crystal & system & theory & remark & result \\
\hline
P212121 Ag2GeO3(011) on P42/mnm ZnF2(100) & - & r²SCAN+rVV10 & - & work of separation 0.88 J/m^2; shortest distance across the interface 2.05 Å; interface dipole Δ -1.58 eV \\
Pm-3m AuZn(100) on R-3m BaSiF6(10-10) & - & r²SCAN+rVV10 & this method failed a lab check: work of separation & work of separation 0.39 J/m^2 \\
Ta3Zn/a-ZrO2 interface & - & r²SCAN & a learned potential made the glass & separated-electrode WF 4.075 eV; work of separation with slabs frozen at the interface geometry 2.707 J/m^2 \\
ThSe(100) deposited on RuSi(100) & - & r²SCAN+rVV10 & - & shortest distance across the interface 2.41 Å; interface dipole Δ -1.99 eV \\
W2C(101) deposited on MgI2(0001) & - & r²SCAN+rVV10 & this method failed a lab check: work of separation & work of separation 0.53 J/m^2 \\
Al0.125Ga0.875As0.375Sb0.625/AlAs0.5Sb0.5, pseudomorphic on InP(001) & - & HSE06+SOC & - & CBO (second layer − the first layer) 0.189 eV; VBO (first layer − the second layer) 0.549 eV; theoretical bandgap of the first layer 0.828 eV; theoretical bandgap of the second layer 1.566 eV \\
AlInN2(010) [wurtzite (10-10)] grown on zinc-blende BN(100) & - & r²SCAN+rVV10 with HSE06 band edges & - & VBO (film − the substrate) -0.92 eV; CBO (film − the substrate) -4.20 eV \\
ZrH2(101) deposited on CaMg2As2(0001) & - & r²SCAN+rVV10 & this method failed a lab check: work of separation & work of separation 0.91 J/m^2 \\
trigonal Si3N4(10-10) deposited on ScAuSn(110) & - & r²SCAN+rVV10 & - & work of separation 1.96 J/m^2; shortest distance across the interface 2.00 Å; interface dipole Δ -0.03 eV \\
Ba0.5Sr0.5HfO3/CaZrO3, pseudomorphic on PbZr0.25Hf0.75O3(001) & - & a dielectric-dependent hybrid+SOC & - & VBO (first layer − the second layer) -0.039 eV; theoretical bandgap of the first layer 5.992 eV; theoretical bandgap of the second layer 5.968 eV \\
I4/mmm Pt2Si(112) on Pm-3m LaCd(110) & - & r²SCAN+rVV10 & - & work of separation 3.51 J/m^2; shortest distance across the interface 2.94 Å; interfacial contact potential 2.06 eV \\
TiAl3(001)/orthorhombic perovskite BaTiO3(010) stack & - & r²SCAN+rVV10 with HSE06 band edges & this method failed a lab check: a barrier's change between two metals on one substrate & electron barrier height 0.15 eV; hole barrier height 3.36 eV \\
GaAs0.5P0.5/GaAs0.3125P0.6875, pseudomorphic on Al0.3125Ga0.6875P(001) & - & HSE06+SOC & - & CBO (second layer − the first layer) 0.000 eV; VBO (first layer − the second layer) 0.124 eV; theoretical bandgap of the first layer 1.834 eV; theoretical bandgap of the second layer 1.958 eV \\
PdS2/PtS2 heterobilayer & - & r²SCAN+rVV10 with HSE06 band edges & this method failed a lab check: barrier for holes & VBO (bottom layer − the top layer) -0.603 eV \\
TiN(111)/4H-SiC(0001) interface with interstitial chlorine & areal density 3.05 × 10¹⁴ cm⁻² & r²SCAN & the contact is strongly strained; a lone dopant may differ; an idealized interface; this method failed its lab check on Si and Ge & E(interstitial, bulk 4H-SiC) − E(main interface site) 1.81 eV; energy difference, interfacial interstitial minus principal interface site 0.00 eV; E_rel of an interstitial in the TiN interior vs. the main interface site 0.79 eV \\
nitrogen impurity on the Si site at the C49 TiSi2(010)/Si(001) interface & areal density 0.84 × 10¹⁴ cm⁻² & r²SCAN & another sort of site lies lower; the contact is strongly strained; an idealized interface; this method failed its lab check & dopant segregation energy (interface minus Si bulk) -2.63 eV; ΔE_seg from C49-TiSi2 -2.41 eV \\
Pm-3m HfIr3(100) on P-3m1 ZrSe2(0001) & - & r²SCAN+rVV10 & - & shortest distance across the interface 2.41 Å; interface dipole Δ -0.34 eV \\
Mo(110)/cubic HfO2(111) stack & - & r²SCAN+rVV10 with HSE06 band edges & this method failed a lab check: a barrier's change between two metals on one substrate & electron barrier height 1.45 eV; hole barrier height 3.98 eV \\
monolayer WS2 on Td-WTe2 & - & r²SCAN+rVV10 & - & unrelaxed interfacial cleavage energy 0.268 J/m^2; interlayer spacing at the contact 3.453 Å; contact work function 4.607 eV; vacuum level change (sheet-covered minus bare surface) 0.079 eV \\
MnPd(101) deposited on Mg2V2O7(001) & - & r²SCAN+rVV10 & - & shortest distance across the interface 1.95 Å; interface dipole Δ 0.24 eV \\
NbTe4(110) deposited on Cu2CdSnTe4(101) & - & r²SCAN+rVV10 & this method failed a lab check: work of separation & work of separation 0.39 J/m^2 \\
I4/mcm Ta2Ni(211) on R-3m B6P(10-11) & - & r²SCAN+rVV10 with HSE06 band edges & this method failed a lab check: a barrier's change between two metals on one substrate & electron barrier height 1.42 eV; hole barrier height 1.78 eV \\
Sc/GaSb(001) interface & - & r²SCAN with HSE06 band edges & this method failed a lab check: a barrier's change between two contacts on one III–V crystal; this method failed a lab check: a barrier's change between two nitrides or other such compounds on Si or Ge & electron barrier height 0.05 eV; hole barrier height 0.49 eV \\
Pnma Ni2Ge(001) on Pmc21 ScAlN2(100) [wurtzite (11-20)] & - & r²SCAN+rVV10 & this method failed a lab check: work of separation & work of separation 2.30 J/m^2 \\